Simulation summary

1. AlAs (space group F-43m), Si on Al's site at the Al core of the 30° Shockley partial, Burgers vector 1/6⟨112⟩, line along ⟨110⟩, glide plane (111), core structure: glide set, with its core atoms paired along the line, one defect per 16.1 Å of line: r2SCAN (remark: this method missed its lab check in Si; includes the potential of a charged line, which depends on the cell) defect–dislocation interaction energy at defect charge q = +1, with attraction counted as positive 1.10 eV
2. bare (110)-oriented RuO2 surface, ordered monolayer of the amine C4H11N (R-NH2 → RNH2*, R = butyl), 3.4 molecules per square nanometre, with 2 in the computational cell: r²SCAN+rVV10 on rev-vdW-DF2 geometries (remark: this kind of calculation missed its lab check; r2SCAN+rVV10's magnetism here may be an artefact; such changes were mostly too negative; without spin, though the layer may be magnetic) work function shift relative to the uncoated surface -1.95 eV
3. W solute at a Σ17 [001](410) symmetric tilt GB in fcc Cu, areal solute density 1/0.79 nm⁻²: r2SCAN (remark: this method missed its lab check) E_seg at the most favorable segregation site, relative to a substitutional site in bulk Cu (negative if bound) -0.70 eV
4. tungsten (110) surface with a half-monolayer (2×1) oxygen overlayer in threefold hollow sites, after adsorption of 21.2 fluorine atoms per square nanometer, removal of one surface atom as WF5(g), surface area of 1.13 nm² per cell: rev-vdW-DF2//r²SCAN+rVV10 (remark: not checked against measurements; a rebuilt layer, which a real surface needn't reach; an upper bound) energy cost of removal at the easiest site found, with any ligands abstracted from the surface 2.35 eV
5. Ir(001)/P4mm-PbZr0.5Ti0.5O3(001)/Ir(001) junction in short circuit, 16 cation planes thick, ending in (Zr,Ti)O2 below and PbO above, ordered alloy, fcc Ir strained to fit the film, abrupt single-domain model, polarized toward the top interface, at the interface that the polarization points away from: r²SCAN+rVV10 (remark: not checked against measurements) N_contacts/A for O(film)–Ir(electrode) 12.6 per nm², d_min(O_film–Ir_electrode) 2.03 Å, mean interfacial bond length between film O and electrode Ir 2.03 Å, N_contacts/A for Zr(film)–Ir(electrode) 12.6 per nm², d_min(Zr_film–Ir_electrode) 3.03 Å, mean interfacial bond length between film Zr and electrode Ir 3.04 Å
6. gaseous MoMe3, name: trimethylmolybdenum: binary-encounter-Bethe (BEB) theory on G0W0 levels//ωB97X-D3(BJ) (remark: not checked against measurements) total electron ionization cross section at 8 eV 0.0359 Å², total electron ionization cross section at 10 eV 0.617 Å², total electron ionization cross section at 12 eV 1.82 Å², total electron ionization cross section at 15 eV 4.05 Å², total electron ionization cross section at 20 eV 8.06 Å², total electron ionization cross section at 30 eV 13.1 Å²
7. HCl attack on a GaCl2(H2O)-NHGa(OH)2(H2O) cluster representing GaN with Ga–N bond rupture in aqueous medium, with 3 extra waters treated explicitly, 1 mol L⁻¹ preassembled etchant, metal first coordinates the incoming group: r²SCAN-D4/SMD//B3LYP-D4 (remark: this method missed its lab check; the metal has fewer neighbors than in many solids, so may react far more easily than its film; the metal may hold too few waters; ωB97M-V's barriers on metals are below measured ones; forms with a further bridge, which can be much lower, were left out) overall free-energy barrier ΔG‡ (25 °C, largest climb from the reactants or any earlier minimum) 65.3 kJ/mol, log10(k_Eyring/s⁻¹) per bond at 25 °C with 1 mol/L pre-associated etchant 1.3
8. one Cl atom on free-standing monolayer 1H-MoS2 with one S vacancy in the upper face: transition-state theory on rev-vdW-DF2 on r²SCAN+rVV10 geometries (remark: not checked against measurements; bonds of the sheet break open; new bonds form within the sheet; the guest pulls one of the sheet's atoms from its place; the atom probably desorbs more easily than it passes; rough, by a factor of ten or more; no tunnelling) log10 of the barrier-crossing rate through the sheet in s⁻¹, guest landed from above, 25 °C -96.8, log10 of the barrier-crossing rate through the sheet in s⁻¹, guest landed from above, 400 °C -35.9
9. reaction Co(tmeda)Cl2* → Co(CH3N(CH2)CH2CH2N(CH3)CH3)Cl2* + H* on Si-terminated CoSi2(111) precovered with 8.1 H per nm², 1.49 nm² cell, tmeda: tetramethylethylenediamine: harmonic transition-state theory on r²SCAN+rVV10//rev-vdW-DF2 (remark: the same calculation in rev-vdW-DF2 missed its lab check on clean surfaces' barriers; the layer has a lower arrangement that the search missed; the barrier may be far too high, as the path may not begin at the reactant's lowest pose; may be too fast, as any rise to the separated fragments isn't counted) log10 of the reactive sticking probability at 300 °C, assuming no blocking by the layer -12.7
10. zinc-blende GaAs (space group F-43m), C on As's site next to Si on Ga's site, charge 0, C3v symmetry, local vibrational mode: the 3rd highest of 4, 2-fold degenerate: r2SCAN fractional contribution of the defect's silicon atom to the kinetic energy of the mode 0.79, fraction of the mode's kinetic energy on an As atom 2.46 Å from the defect's Si (largest fraction among 3 such atoms) 0.04, fractional contribution to the mode's kinetic energy from the 2nd largest contributor of 3 arsenic atoms 2.46 Å from the defect's silicon 0.04, proportion of the vibrational mode's kinetic energy carried by an As neighbour 2.46 Å away from the Si of the defect (3rd greatest share of 3 such neighbours) 0.04, fractional contribution of the defect's carbon atom to the kinetic energy of the mode 0.03
11. α-AlF3(01-12) at its sixfold site, reaction Al(CH3)2* + F* + Al(CH3)3(g) → Al(CH3)3* + AlF(CH3)2(g) at a top Al atom (originally bonded to 6 F), 1.92 nm² cell: rev-vdW-DF2//r²SCAN+rVV10 (remark: not checked against measurements) reaction energy ΔE for taking up the ligand 0.52 eV
12. bare Al(111) surface, ordered monolayer of the alkyne C20H38 (R-C≡CH → RCC* + ½ H2, R = octadecyl), 4.15 molecules per square nanometre, with 2 in the computational cell: rev-vdW-DF2 (remark: not checked against measurements) work function of the unfunctionalized surface 4.25 eV
13. a-Ga-Zn-O (cation ratio Ga:Zn = 1:5), Zn atom (bonded to 4 O; 1.55 Å from the defect) at an O vacancy (charge +2; the missing O was bonded to 4 Zn; nearest metals Zn at 1.6 Å, Zn at 1.9 Å, Zn at 2.2 Å, Zn at 2.5 Å and Zn at 3.1 Å): r2SCAN (remark: not checked against measurements; a learned potential made the glass; includes a lasting rearrangement of the glass; without the cell's charged background, about 0.2 eV higher per unit of positive charge; with the core hole its sign may differ) Zn 1s binding energy shift in the initial-state approximation, relative to the Zn mean in the pristine film 0.74 eV, ΔE_B(Zn 1s, initial state) with respect to the same site in the defect-free cell 0.37 eV
14. Si-H bond of Si(OSiH3)2(SiH3)-H, a model cluster for native silicon oxide, oxidized by aqueous H2SO5, 1 mol dm⁻³ preassociated etchant, 3 further water molecules treated explicitly, oxidation in more than one elementary step: ωB97M-V/SMD//B3LYP-D4 (remark: this method missed its lab check; a structure keeps a stray imaginary mode) electronic energy change on forming the intermediate adduct from the isolated reactants 8.5 kJ/mol
15. a-HfO2 on a-InGaZnO4, O atom (bonded to 1 In at 2.14 Å and 3 Hf at 2.21 to 2.40 Å; 1.5 Å into the amorphous HfO2 from the interface) in a stack: r²SCAN ΔSCF on HSE06 geometries (remark: atoms' shifts narrowly missed their lab check; one small model of the interface) O 1s chemical shift from the average binding energy in the bulk-like region of the amorphous HfO2 0.66 eV
16. Ir(MeCp)(cod) adsorbed on Ir(211) precovered with 7.7 NH per nm², 1.82 nm² cell, cod: 1,5-cyclooctadiene: optB88-vdW//rev-vdW-DF2 (remark: the same calculation in rev-vdW-DF2 missed its lab check on clean surfaces; an adsorbate's ring lies on the surface, and has nearly left its metal; it binds differently on the clean surface) ΔΔE_ads vs. clean surface (positive = weaker binding) 2.99 eV